DFT results

We ran WC on Sr2CdO3 [Imm2] (under biaxial strain of +0.8% in the (001) plane) and found that its theoretical smallest direct gap is 1.682 eV.